{"formula": "dimerized Si(100)-(2×1) slab with one Si–NH₂ and one Si–H bond per dimer (all Si–NH₂ on the same side of the row)", "case": "band of the antisymmetric N-H stretch of NH2 bonded to Hf and Si (one mode per cell) at the reacting site after the step N-H* + HfCl4 → N-HfCl3* + HCl, cell area 1.2 nm²", "xc": "r²SCAN+rVV10", "remark": "not checked against measurements; this method's intensities are noisy on Si and Ge, and weak ones by twofold or more; the product may have lower forms", "out-of-plane IR intensity per cell [km/mol]": 0.2}
{"formula": "α-cristobalite SiO2(101) with 4.9 single silanols per nm²", "case": "band of the O-H stretch of weakly hydrogen-bonded OH bonded to Si (2 modes per cell) at the reacting site before the step O-H* + SiMe2(NMe2)2 → O-SiMe2(NMe2)* + HNMe2, 1.6 nm² cell", "xc": "rev-vdW-DF2", "remark": "not checked against measurements", "out-of-plane IR intensity per cell [km/mol]": 33}
{"formula": "β-Si₃N₄(0001) with NH₂ and NH coverages of 6.0 and 6.0 nm⁻²", "case": "band of the symmetric N-H stretch of hydrogen-bonded NH2 bonded to Si (one mode per cell) at the reacting site after the step N-H* + HfCp(NMe2)3 → N-Hf(C5H5)(NMe2)2* + HNMe2, cell area 1.5 nm²", "xc": "DFT (PBEsol)", "remark": "not checked against measurements; the product may have lower forms; rough, from few k-points", "sum of the two in-plane components of the infrared intensity per cell [km/mol]": 18}
{"formula": "hydroxylated monoclinic HfO₂(1̄11) slab carrying 2.3 bridging and 2.3 terminal OH groups per square nanometer", "case": "band of the O-H stretch of OH bonded to Hf (one mode per cell) at the reacting site before the step OH* + EtSH → SEt* + H2O, cell area 1.3 nm²", "xc": "DFT (PBEsol)", "remark": "not checked against measurements", "out-of-plane IR intensity per cell [km/mol]": 11}